Calculations on tetragonal Pd2Sn2Sr (I4/mmm) with DFT-r2SCAN yield an interband contribution to ε2 at 3 eV of 8.4 and an interband contribution to ε2 at 5 eV of 6.2.

Calculations on orthorhombic CaGa2PdSi (Cmcm) with DFT-r2SCAN yield an interband contribution to ε2 at 3 eV of 15 and an interband contribution to ε2 at 5 eV of 6.7.

Calculations on V4AuC2S (P-6m2) with DFT-r2SCAN yield an interband contribution to ε2 at 3 eV of 9.5 and an interband contribution to ε2 at 5 eV of 12.

With DFT-r2SCAN, we obtain for rhombohedral N2Ti3 (R-3c) an interband contribution to ε2 at 3 eV of 15 and an interband contribution to ε2 at 5 eV of 8.3.

Calculations on orthorhombic P6Pd5Sr4Zn (Immm) with DFT-r2SCAN yield an interband contribution to ε2 at 0.5 eV of 30, an interband contribution to ε2 at 0.75 eV of 22, an interband contribution to ε2 at 1 eV of 18, an interband contribution to ε2 at 1.25 eV of 15, an interband contribution to ε2 at 1.5 eV of 13 and an interband contribution to ε2 at 2 eV of 11.

With DFT-r2SCAN, we obtain for orthorhombic Au3Ba2Zn (Fmmm) an interband contribution to ε2 at 3 eV of 4.8 and an interband contribution to ε2 at 5 eV of 5.5.

With DFT-r2SCAN, we obtain for orthorhombic CaGa3Y (Cmcm) an interband contribution to ε2 at 0.5 eV of 27, an interband contribution to ε2 at 0.75 eV of 15, an interband contribution to ε2 at 1 eV of 23, an interband contribution to ε2 at 1.25 eV of 23, an interband contribution to ε2 at 1.5 eV of 17 and an interband contribution to ε2 at 2 eV of 16.

With DFT-r2SCAN, we obtain for tetragonal HfZnZr2 (P4/mmm) an interband contribution to ε2 at 0.5 eV of 37, an interband contribution to ε2 at 0.75 eV of 35, an interband contribution to ε2 at 1 eV of 34, an interband contribution to ε2 at 1.25 eV of 31, an interband contribution to ε2 at 1.5 eV of 32 and an interband contribution to ε2 at 2 eV of 23.

Calculations on orthorhombic LaPt2Sc (Amm2) with DFT-r2SCAN yield an interband contribution to ε2 at 0.5 eV of 69, an interband contribution to ε2 at 0.75 eV of 39, an interband contribution to ε2 at 1 eV of 24, an interband contribution to ε2 at 1.25 eV of 13, an interband contribution to ε2 at 1.5 eV of 11 and an interband contribution to ε2 at 2 eV of 15.

With DFT-r2SCAN, we obtain for Zr5Ga2Sb (I4/mcm) an interband contribution to ε2 at 0.5 eV of 76, an interband contribution to ε2 at 0.75 eV of 41, an interband contribution to ε2 at 1 eV of 27, an interband contribution to ε2 at 1.25 eV of 20, an interband contribution to ε2 at 1.5 eV of 18 and an interband contribution to ε2 at 2 eV of 14.

Calculations on Sr6PdAg5 (Cmmm) with DFT-r2SCAN yield an interband contribution to ε2 at 3 eV of 6.1 and an interband contribution to ε2 at 5 eV of 3.3.

Calculations on CaLaInSn (Pmmm) with DFT-r2SCAN yield an interband contribution to ε2 at 0.5 eV of 73, an interband contribution to ε2 at 0.75 eV of 31, an interband contribution to ε2 at 1 eV of 20, an interband contribution to ε2 at 1.25 eV of 21, an interband contribution to ε2 at 1.5 eV of 19 and an interband contribution to ε2 at 2 eV of 17.

With r2SCAN+rVV10, we obtain for orthorhombic Bi2Yb (Cmcm) an interband contribution to ε2 at 3 eV of 13 and an interband contribution to ε2 at 5 eV of 6.3.

Calculations on NiPtBi4 (P2/m) with r2SCAN+rVV10 yield an interband contribution to ε2 at 0.5 eV of 105, an interband contribution to ε2 at 0.75 eV of 46, an interband contribution to ε2 at 1 eV of 31, an interband contribution to ε2 at 1.25 eV of 25, an interband contribution to ε2 at 1.5 eV of 21 and an interband contribution to ε2 at 2 eV of 24.

With DFT-r2SCAN, we obtain for tetragonal AgLa2Pd3Sn4 (P-4m2) an interband contribution to ε2 at 0.5 eV of 42, an interband contribution to ε2 at 0.75 eV of 33, an interband contribution to ε2 at 1 eV of 20, an interband contribution to ε2 at 1.25 eV of 17, an interband contribution to ε2 at 1.5 eV of 15 and an interband contribution to ε2 at 2 eV of 15.

With DFT-r2SCAN, we obtain for orthorhombic Pt8SbY2 (Amm2) an interband contribution to ε2 at 3 eV of 13 and an interband contribution to ε2 at 5 eV of 7.0.

With DFT-r2SCAN, we obtain for Mg2PtGe (P21/m) an interband contribution to ε2 at 3 eV of 14 and an interband contribution to ε2 at 5 eV of 6.2.

Calculations on β-copper monoselenide with DFT-r2SCAN yield an interband contribution to ε2 at 0.5 eV of 20, an interband contribution to ε2 at 0.75 eV of 8.5, an interband contribution to ε2 at 1 eV of 5.2, an interband contribution to ε2 at 1.25 eV of 5.2, an interband contribution to ε2 at 1.5 eV of 3.6 and an interband contribution to ε2 at 2 eV of 8.4.

With DFT-r2SCAN, we obtain for rhombohedral Ce2CuIr3 (R-3m) an interband contribution to ε2 at 3 eV of 19 and an interband contribution to ε2 at 5 eV of 9.2.

With DFT-r2SCAN, we obtain for tetragonal GaIr4La2P3 (P-4m2) an interband contribution to ε2 at 3 eV of 15 and an interband contribution to ε2 at 5 eV of 9.1.

Calculations on tetragonal Ir2Mg2P (P4/mbm) with DFT-r2SCAN yield an interband contribution to ε2 at 0.5 eV of 66, an interband contribution to ε2 at 0.75 eV of 25, an interband contribution to ε2 at 1 eV of 16, an interband contribution to ε2 at 1.25 eV of 13, an interband contribution to ε2 at 1.5 eV of 9.2 and an interband contribution to ε2 at 2 eV of 8.6.

With DFT-r2SCAN, we obtain for orthorhombic LaNi2ScSi4 (Amm2) an interband contribution to ε2 at 3 eV of 14 and an interband contribution to ε2 at 5 eV of 11.

With DFT-r2SCAN, we obtain for orthorhombic AuHfNTi (Cmcm) an interband contribution to ε2 at 3 eV of 14 and an interband contribution to ε2 at 5 eV of 8.8.

With DFT-r2SCAN, we obtain for trigonal Cu8In3Sn (P3m1) an interband contribution to ε2 at 3 eV of 11 and an interband contribution to ε2 at 5 eV of 6.6.